BaN2 (space group C2/c), neutral V(Ba), Ba-rich by DFT (r2SCAN) -> defect formation enthalpy ΔH_f 3.28 eV
LaPd2In (space group P63/mmc), neutral La vacancy, La-rich by DFT (r2SCAN) -> defect formation enthalpy ΔH_f 3.95 eV
Y5Sn3 (space group P6_3/mcm), neutral V(Sn), Sn-rich by DFT (r2SCAN) -> defect formation enthalpy ΔH_f 3.66 eV
eta2-CuAl (space group C2/m), neutral V(Al), site 2d at 0 0.5 0.5, Al-rich by DFT (r2SCAN) -> defect formation enthalpy ΔH_f 1.08 eV